DFT results

Formula  Symmetry  Case  Method  Result
Ta2Nb3VGe4  Amm2  -  PET-OMAD-S (machine-learned potential)  bulk modulus 178 GPa
V3Mo3Si2  R32  (10-10) surface, 5.8 Å film  r²SCAN  work function 4.15 eV